{"formula": "delafossite LaCuO2", "experiment": "a = 3.833, c = 17.092 Å (delafossite)", "xc": "r2SCAN meta-GGA", "lattice constant a [Å]": 3.853, "lattice constant c [Å]": 16.89}
{"formula": "hexagonal Ir-Al compound IrAl3 (0001) surface", "sg": "P63/mmc", "case": "11.6 Å thick", "xc": "DFT-LDA", "surface energy [J/m²]": 1.62}
{"formula": "rhombohedral Sc-Rh-Au-Ag compound Sc4RhAu2Ag (10-10) surface", "sg": "R-3m", "case": "5.4 Å thick", "xc": "HSE06 hybrid DFT", "work function [eV]": 3.40}
{"formula": "rhombohedral Ta-Cr-Fe compound Ta2Cr3Fe", "sg": "R-3m", "xc": "DFT (PBEsol)", "calculated band gap [eV]": 0.00}